First-principles data

Crystal; System; Theory; Remark; Result
bixbyite In₂O₃; Cu-on-In substitution, charge -1, spin 1/2, on the In site with 6 O at a mean 2.19 Å, about C2 symmetry, nucleus: In with 6 O at 2.13 to 2.23 Å, 3.72 Å from the atom with the most spin, mean of 2 alike; PBEsol on HSE06 geometries; the isotropic part lacks core polarization; "Fermi contact hyperfine parameter a of ¹¹⁵In -21.9 MHz; ¹¹⁵In dipolar hyperfine coupling T (A∥ = A_iso + 2T) 1.70 MHz"
monoclinic HfO₂; Ni in an interstitial position, charge 0, atom: Ni with 4 O at 1.87 to 2.31 Å and 5 Hf at 2.59 to 2.75 Å, part of the defect; r2SCAN ΔSCF; such values missed their lab check, which had only other elements; initial-state contribution to the Ni 2p core-level shift relative to interstitial Ni in charge state +2 -3.44 eV
substitutional lead impurity at the Σ5 (210)[001] symmetric tilt grain boundary in face-centered cubic aluminum; uniaxial tensile strain along the GB normal at 0 K with fixed transverse dimensions, one lead atom per 0.18 nm² of GB, bicrystal of 32 sites, 4.0 Å wide at its narrowest, 15 Å between GBs, strain measured from the undoped bicrystal's length; r2SCAN; -; "distance between the Al-Al neighbours that the load stretches most (at 0% strain) 2.76 Å; radius of the largest cavity at a strain of 0%, from its centre to the nearest nucleus 2.5 Å"
the reaction Ir(CH2CHCH2)2* + O* → Ir(CH2CHCH2)(CH2CHCH)* + OH* on Ir(211); -; r2SCAN+rVV10//rev-vdW-DF2; the same calculation in rev-vdW-DF2 missed its lab check; barrier height from the separately adsorbed reactants 1.56 eV
amorphous SiO₂ surface bearing 4.1 OH groups per nm²; "reaction O-H* + CoCp2 → O-Co(C5H5)* + CpH (CoCp2 = bis(cyclopentadienyl)cobalt) at a full inhibitor layer of bis(dimethylamino)dimethylsilane (bound by SiMe2(NMe2)2 + H* → SiC4H12N* + C2H7N; 2.1 per nm²), less one molecule per cell,, surface cell area 1.45 nm², p = 10 Pa"; transition-state theory on HSE06-D3(BJ)//r2SCAN+rVV10; "not checked against measurements; from a constrained structure, not a true saddle; one patch of a glass that a learned potential made; the reference layer relaxed to a lower form; the slab has a lower form; with estimated vibrations"; "activation energy of the reaction from the adsorbed state, from the local Arrhenius slope at 250 °C 1.60 eV; log10 of the first-order rate constant for reaction of the adsorbed species, in s⁻¹, at 250 °C -4.2; log10(k_−1/s⁻¹) for the reverse step at 250 °C 1.8; log10 of the probability of reaction per gas-surface collision at 250 °C -14.2"
pair of neutral Zn and Ir atoms in vacuum; lowest potential curve found, separated-atom asymptote set to zero; scalar-relativistic Hartree-Fock; not checked against measurements; "E_int at R = 0.35 Å 8044.7 eV; E_int at R = 0.4 Å 5458.6 eV; E_int at R = 0.45 Å 3837.8 eV; E_int at R = 0.5 Å 2761.1 eV; E_int at R = 0.6 Å 1453.2 eV; E_int at R = 0.7 Å 790.9 eV"
Ge(110) surface with each topmost Ge atom bonded to one H atom; etch step (*Ge)(*GeH)2GeH + HBr(g) → (*Ge)(*GeH)2GeBr + H2(g) (HBr replacing H), 1.36 nm² slab model; HSE06-D3(BJ)//r2SCAN+rVV10 with a CCSD(T) cluster correction; "not checked against measurements; includes a rearrangement after desorption"; desorption energy of the gas-phase product -0.60 eV
elementary step CH₃CH₂CH₂C* → CH₃CH₂CHC* + H* at the Al/Rh-terminated (110) surface of RhAl; -; r2SCAN+rVV10//rev-vdW-DF2; not checked against measurements; surface reaction energy ΔE, each adsorbate in its own cell -0.23 eV
Ta(NH₂)Br₃ adsorbed on the N-terminated (101̄1) surface of ε-TaN; -; optB88-vdW//rev-vdW-DF2; "the same calculation in rev-vdW-DF2 missed its lab check; some starts fell apart, so it may be short-lived"; ΔEf [Ta(s), HBr(g), NH₃(g), H₂(g) reference] -7.67 eV
antiperovskite Sc₃TlC; r2SCAN-optimized geometry; HSE06; its Fermi surface is small, so slight doping could change this greatly; ⟨vF⟩ 2.91 ×10⁵ m/s
CH3NHCHCH2 adsorbed on Co(0001); -; rev-vdW-DF2; -; "adsorption-induced change in zero-point energy 0 eV; sum of net atomic Bader charges over the adsorbate -0.31 e; change in work function due to adsorption of one adsorbate per 0.85 nm² -1.39 eV; highest harmonic vibrational frequency of the adsorbate 3307 cm-1"
near-interfacial H_i defect in the SiO₂-on-4H-SiC(11̄00) structure; distance to interface 2 = 5.6 Å, in a-SiO₂, CN(O) = 1 at q = +1, CN(Si) = 1 at q = -1; TASK; "one site in one model; shallow levels aren't counted"; "favoured charge state with the Fermi energy at the 4H-SiC VBM 1 e; q at EF = E_CBM (4H-SiC) -1 e"